MoCl3 (Pm-3m) / DFT (LDA) / reflectance at 589 nm 64.42 % / refractive index at 589 nm 0.219 / extinction coefficient at 589 nm 0.987 / refractive index at 193 nm 1.306 / extinction coefficient at 193 nm 1.116
cubic perovskite BaBiO3 / OFR2 / reflectance at 589 nm 6.367 % / refractive index at 589 nm 1.647 / extinction coefficient at 589 nm 0.173 / refractive index at 193 nm 2.282 / extinction coefficient at 193 nm 1.275
Zr4FeCo (I422) / DFT (r2SCAN) / reflectance at 589 nm 60.85 % / refractive index at 589 nm 3.272 / extinction coefficient at 589 nm 3.896 / refractive index at 193 nm 1.055 / extinction coefficient at 193 nm 2.342
anatase TiO2 (I4_1/amd), -0.5% uniaxial deformation along [100] / hybrid DFT (HSE06) (remark: doubtful: two programs disagree under PBEsol) / reflectance at 589 nm 14.99 %
ThCuPO (P4/nmm) / WC / reflectance at 589 nm 45.18 % / refractive index at 589 nm 4.502 / extinction coefficient at 589 nm 1.606 / refractive index at 193 nm 2.146 / extinction coefficient at 193 nm 2.201
In5GaAs3Sb3 (Pmm2) / mBEEF / reflectance at 589 nm 39.49 % / refractive index at 589 nm 3.904 / refractive index at 193 nm 0.932 / extinction coefficient at 193 nm 2.197
Ti2Si2WC5 (P3m1) / DFT (r2SCAN) / reflectance at 589 nm 34.89 % / refractive index at 589 nm 3.416 / extinction coefficient at 589 nm 1.219 / refractive index at 193 nm 2.053 / extinction coefficient at 193 nm 1.600
L12 Pd3Sn (Pm-3m), (111) plane strained biaxially by +3% / DFT (PBEsol) / reflectance at 589 nm 69.00 % / refractive index at 589 nm 3.026 / extinction coefficient at 589 nm 4.779 / extinction coefficient at 193 nm 1.789
TiW2S2Se4 (P3m1) / rMS-RPBEl / reflectance at 589 nm 35.13 % / refractive index at 589 nm 3.795 / extinction coefficient at 589 nm 0.639 / refractive index at 193 nm 1.653 / extinction coefficient at 193 nm 2.147
Ag2ZnSnSTe3 (Cm) / DFT (PBEsol) / reflectance at 589 nm 29.23 % / refractive index at 589 nm 3.151 / extinction coefficient at 589 nm 0.759 / refractive index at 193 nm 1.451 / extinction coefficient at 193 nm 2.080
NaAu3ZrSe2S2 (Cmm2) / r2SCAN0+SOC / reflectance at 589 nm 25.86 % / refractive index at 589 nm 3.049 / extinction coefficient at 589 nm 0.238 / refractive index at 193 nm 1.958 / extinction coefficient at 193 nm 1.603
V5Cr3 (P4/mmm), -1% uniaxial deformation along [110] / DFT (r2SCAN) / reflectance at 589 nm 57.52 % / refractive index at 589 nm 3.931 / extinction coefficient at 589 nm 3.563 / refractive index at 193 nm 0.588 / extinction coefficient at 193 nm 2.419